We ran optB88-vdW//r2SCAN+rVV10 on the reaction HfI4 → HfI4* (between the inhibitors) at a full inhibitor layer of 3-hexyne (bound by hexyne → C6H9* + ½ H2; 3.2 per nm²), less one molecule per cell, on bare ruthenium(0001) (slab cell with a surface area of 1.57 nm²) (remark: not checked against measurements; the inhibitors move aside, over an unknown barrier) and found that its ΔE, separated reactants → adsorbed products is -2.57 eV. We ran rev-vdW-DF2 on the reaction CCCC* → CCC* + C* on Si-terminated MnP-type RhSi(011) (axes b < a < c) (remark: not checked against measurements) and found that its energy of reaction with all species adsorbed separately is 1.20 eV. We ran rev-vdW-DF2//r2SCAN+rVV10 on the reaction [C4H12NSi]* + Mo(cht)(CO)3 → [C4H12NSi]Mo(cht)(CO)2* + CO (Mo(cht)(CO)3 = tricarbonyl(cycloheptatriene)molybdenum) at a full inhibitor layer of bis(dimethylamino)dimethylsilane (bound by SiMe2(NMe2)2 + H* → SiC4H12N* + C2H7N; 2.1 per nm²), less one molecule per cell, on a-SiO2 slab with 4.1 surface OH per nm² (slab cell with a surface area of 1.45 nm²) (remark: not checked against measurements; one patch of a glass that a learned potential made; the reference layer relaxed to a lower form; the slab has a lower form) and found that its ΔE, separated reactants → adsorbed products is 0.80 eV and its ΔE, separated reactants → separated products is 0.98 eV. When the reaction C4H11OSi* → CH3* + C3H8OSi* at a full inhibitor layer of methoxytrimethylsilane (bound by SiMe3(OMe) → SiC4H11O* + ½ H2; 2.7 per nm²) on bare W(110) (1.48 nm² cell) is calculated with RPBE//r2SCAN+rVV10 (remark: r2SCAN+rVV10 missed its lab check on layers' densities and losses; a product that is written as adsorbed lies loose; other bonds change too; some of the layer's molecules broke further as it was packed; the products may lie far above their lowest places), the heat of reaction at the DFT energy level (ΔE), to adsorbed products is 0.13 eV.